Calculated properties

Q: What does DFT-PBE give for ScGaN2 (space group R-3m) (-0.75% uniaxial strain along [0001])?
A: The lattice constant a is 3.146 Å, the lattice constant c is 14.84 Å, the density is 5.589 g/cm³, the mean distance to the nearest neighbour is 2.185 Å, the shortest distance from N to its first shell of neighbours is 2.173 Å and the longest distance from N to its first shell of neighbours is 2.222 Å.

Q: What does AM05 give for rocksalt BiSe?
A: The density of states within about 0.2 eV of the Fermi level is 0.717 states/eV per atom and the mean Fermi velocity is 9.930 10⁵ m/s.

Task: estimate the RPBE result for C15 SrPd2 (constrained to the SrRh2 lattice).
Answer: lowest optical phonon at the zone centre (negative if imaginary) 84.27 cm⁻¹

Q: What does DFT (LDA) give for LaYSb2 (space group P4/mmm, no. 123)?
A: The formation energy is -1.24 eV/atom.